{"compound": "TaMoN2", "space_group": "P-6m2", "method": "MACE-MPA-0 (machine-learned potential)", "elastic tensor component C44 [GPa]": 110.3, "Poisson's ratio (Voigt–Reuss–Hill average)": 0.329, "aggregate compressional wave velocity VP [km s⁻¹]": 6.918, "isotropic aggregate VS [km s⁻¹]": 3.496, "Debye temperature (elastic) [K]": 532.6}
{"compound": "YNbCS", "space_group": "R3m", "method": "PET-OMat-S (machine-learned potential)", "elastic tensor component C44 [GPa]": 92.16, "Poisson's ratio (Voigt–Reuss–Hill average)": 0.257, "aggregate compressional wave velocity VP [km s⁻¹]": 6.480, "isotropic aggregate VS [km s⁻¹]": 3.704, "Debye temperature (elastic) [K]": 486.8}
{"compound": "InGaN2", "space_group": "P-4m2", "method": "GFN1-xTB (tight binding)", "elastic tensor component C44 [GPa]": 50.21, "Poisson's ratio (Voigt–Reuss–Hill average)": 0.303, "hardness (Vickers, empirical estimate) [GPa]": 5.990, "aggregate compressional wave velocity VP [km s⁻¹]": 4.856, "isotropic aggregate VS [km s⁻¹]": 2.582, "Debye temperature (elastic) [K]": 349.6}
{"compound": "purple plague (AuAl2)", "method": "PBE", "elastic tensor component C44 [GPa]": 49.48, "Poisson's ratio (Voigt–Reuss–Hill average)": 0.338, "aggregate compressional wave velocity VP [km s⁻¹]": 4.562, "isotropic aggregate VS [km s⁻¹]": 2.260, "Debye temperature (elastic) [K]": 285.4, "expt.": "Debye temperature 192 K (from 197Au recoil-free fraction, Mössbauer recoil-free fraction)"}
{"compound": "TiTa4Ru5", "space_group": "P4/mmm", "method": "PET-OMAD-S (machine-learned potential)", "elastic tensor component C44 [GPa]": 83.18, "Poisson's ratio (Voigt–Reuss–Hill average)": 0.362, "aggregate compressional wave velocity VP [km s⁻¹]": 4.987, "isotropic aggregate VS [km s⁻¹]": 2.318, "Debye temperature (elastic) [K]": 313.9}
{"compound": "Si3As4", "space_group": "P-43m", "method": "PBE", "elastic tensor component C44 [GPa]": 45.92, "Poisson's ratio (Voigt–Reuss–Hill average)": 0.229, "aggregate compressional wave velocity VP [km s⁻¹]": 5.138, "isotropic aggregate VS [km s⁻¹]": 3.045, "Debye temperature (elastic) [K]": 357.6}
{"compound": "TaNb3N4", "space_group": "P3m1", "method": "PET-OMAD-S (machine-learned potential)", "elastic tensor component C44 [GPa]": 161.4, "Poisson's ratio (Voigt–Reuss–Hill average)": 0.320, "aggregate compressional wave velocity VP [km s⁻¹]": 6.827, "isotropic aggregate VS [km s⁻¹]": 3.515, "Debye temperature (elastic) [K]": 533.2}
{"compound": "HfSe2", "space_group": "I-42d", "method": "PET-OMat-S (machine-learned potential)", "elastic tensor component C44 [GPa]": 6.23, "Poisson's ratio (Voigt–Reuss–Hill average)": 0.209, "aggregate compressional wave velocity VP [km s⁻¹]": 1.647, "isotropic aggregate VS [km s⁻¹]": 0.998, "Debye temperature (elastic) [K]": 100.1}
{"compound": "ZnHgSSe", "space_group": "R3m", "method": "Stillinger-Weber (force field)", "elastic tensor component C44 [GPa]": 25.63, "Poisson's ratio (Voigt–Reuss–Hill average)": 0.324, "aggregate compressional wave velocity VP [km s⁻¹]": 4.076, "isotropic aggregate VS [km s⁻¹]": 2.082, "Debye temperature (elastic) [K]": 240.8}
{"compound": "CoAl3", "space_group": "R-3m", "method": "EAM (force field)", "remark": "doubtful: it relaxed to a cell whose proportions differ from the given one's by over 8%", "elastic tensor component C44 [GPa]": 36.13, "Poisson's ratio (Voigt–Reuss–Hill average)": 0.303, "aggregate compressional wave velocity VP [km s⁻¹]": 5.997, "isotropic aggregate VS [km s⁻¹]": 3.189, "Debye temperature (elastic) [K]": 428.8}
{"compound": "InGa7Se7S", "space_group": "P3m1", "method": "SevenNet-0+D3(BJ) (machine-learned potential)", "elastic tensor component C44 [GPa]": 7.98}
{"compound": "Hf3Si3N8", "space_group": "P-6", "method": "MACE-MPA-0 (machine-learned potential)", "elastic tensor component C44 [GPa]": 23.80, "Poisson's ratio (Voigt–Reuss–Hill average)": 0.436}